Calculated properties

Crystal; Case; Method; Remark; Defect formation energy E_f for q = +1 [eV]; Defect formation energy E_f for q = 0 [eV]; Defect formation energy E_f for q = -1 [eV]; Defect formation energy E_f for q = -2 [eV]
oxygen vacancy near the a-La2O3/a-HfO2 interface; 3.2 Å into the amorphous HfO2 from interface 2, at a site bonded to 3 Hf, Fermi level at the VBM of amorphous La2O3, against O2 molecules; HSE06; "one site in one model; not checked against measurements"; 2.73; 6.19; 10.23; 14.43